Computed values

- wurtzite AlN (P6_3mc), calcium-zirconium pair (Ca_Al–Zr_Al), charge -1, spin 1/2, about Cs symmetry, nucleus: Al with 4 N at 1.84 to 1.90 Å, 3.21 Å from the atom with the most spin, mean of 2 alike: DD-PBE0 on HSE06 geometries (remark: the sign means little, as η is near 1) ²⁷Al nuclear quadrupole coupling constant (NQCC) 2.26 MHz
- theta-Al2O3 (C2/m), vacancy of Al next to interstitial H, charge -1, spin 1/2, on the Al site with 4 O at a mean 1.77 Å, about Cs symmetry, nucleus: Al with 6 O at 1.87 to 1.97 Å, part of the defect, 3.56 Å from the atom with the most spin: PBEsol on HSE06 geometries ²⁷Al nuclear quadrupole coupling constant (NQCC) 5.97 MHz, spin-up minus spin-down electron count in the atom's Voronoi cell -0.001 electrons